Simulation summary

HSEsol run on Cl6 Na1 Rb2 Sb1 [Fm3̄m] finished: calculated band gap = 3.83 eV